DFT results

Cd5HgS2Se4 (P3m1, #156), +2.4% (0001) biaxial strain; GGA-PBE; lattice constant a 4.437 Å; lattice constant c 20.80 Å; density 5.352 g/cm³; mean distance to the nearest neighbour 2.652 Å; shortest distance from Hg to its first shell of neighbours 2.662 Å; longest distance from Hg to its first shell of neighbours 2.726 Å
RbK2MnF7 (P4/mbm); r²SCAN; net magnetic moment 0.27 μB/atom
beta-silicon nitride (P6_3/m, #176), starting from the P63/m structure; GGA-PBEsol; theoretical smallest direct gap 4.380 eV; vs measured: Si3N4 (γ, spinel, Fd-3m): band gap 5.05 eV (direct)
Zr2PtCu (P4/mmm, #123); EAM (force field) (remark: without LO-TO splitting); highest zone-center phonon frequency 196 cm-1
InPbTe2 (P4/mmm, #123); revPBE+D3(BJ); formation energy -0.31 eV/atom
Bi4Te3Se3, sheet, +0.75% biaxial strain in its plane; MACE-MPA-0 (machine-learned potential); energy relative to the unstrained cell 0.784 meV/atom; mean in-plane stress, positive in tension 0.507 N/m
Sn4PbGeSe6 (C2/m, #12); rSCAN (remark: doubtful: it includes the strain energy of another functional's geometry); formation energy -0.40 eV/atom
TiSi3Ge4 (P-43m, #215); GGA-PBEsol; lowest optical phonon at the zone centre (negative if imaginary) 65.84 cm⁻¹
MnVBi2 (P-3m1, #164); r²SCAN; density of states within about 0.2 eV of the Fermi level 0.563 states/eV per atom; mean Fermi velocity 3.785 10⁵ m/s; spin polarisation near the Fermi level 71.99 %; largest spin moment on one atom 3.906 μB
orthorhombic lanthanum lutetium oxide, uniaxial strain ∥ [010]: -1.5%; GGA-PBE; longest distance from Lu to its first shell of neighbours 2.220 Å; mean transverse strain 0.410 %
BiFeO2S (P4mm, #99), uniaxial strain ∥ [110]: +3%; PET-OMat-S (machine-learned potential); volume 17.1 Å³/atom
BN (Fmm2), -1% uniaxial strain along [010]; vdW-DF-cx; energy relative to the unstrained cell 0.137 meV/atom; uniaxial stress, positive in tension -0.514 GPa
GeC3Si6 (Cm); GFN1-xTB (tight binding); volume 15.4 Å³/atom
HfAsI (P3m1), -1% biaxial strain in the (0001) plane; HSE; theoretical smallest direct gap 2.542 eV
tungsten tetraboride (Immm, #71); PET-OMat-S (machine-learned potential); lowest optical phonon at the zone centre (negative if imaginary) 359.8 cm⁻¹
Al2PAs (P3m1, #156), (0001) biaxial strain, ε∥ = +3.6%, ε⊥ = 0; GGA-PBE; mean distance to the nearest neighbour 2.459 Å; shortest distance from Al to its first shell of neighbours 2.420 Å; longest distance from Al to its first shell of neighbours 2.517 Å
tungsten mononitride (P6_3mc, #186); GGA-PBEsol; density 14.23 g/cm³; mean distance to the nearest neighbour 1.987 Å; lattice constant a 2.886 Å; lattice constant c 6.403 Å; mean distance from the W site to its 4 nearest neighbours 2.043 Å; vs measured: WN (phase not stated): density 15940 kg/m³
HfPt2S6 (C2/m), on the lattice of HfPt2Se6; PBE+D3(BJ); theoretical smallest direct gap 1.210 eV
GaAlAs2 (P3m1), on the lattice of GaAlP2; r²SCAN; hole mass (harmonic mean over directions) 0.250 m_e
MnCoPd2 (Pmmm, #47), +2.4% (100) biaxial strain; GGA-PBEsol; net magnetic moment 1.60 μB/atom
CoNiAl2 (P4/mmm, #123), +2.4% (100) biaxial strain; GGA-PBEsol; volume 11.8 Å³/atom
Ga3Te4 (Fd-3m, #227); r²SCAN; volume 28.8 Å³/atom
Sr2HfTiO6 (Amm2, #38); GGA-PBEsol; hole mass (harmonic mean over directions) 1.377 m_e
Ga5AlP6 (Pm, #6); LDA; volume 19.8 Å³/atom